Computed values

Within r2SCAN, orthorhombic Na$_2$PtO$_2$ (No. 71) is found to have a net spin moment of 0.00 μB per atom.
Within r2SCAN, orthorhombic ZrNb$_2$C (No. 65) is found to have a net spin moment of 0.00 μB per atom.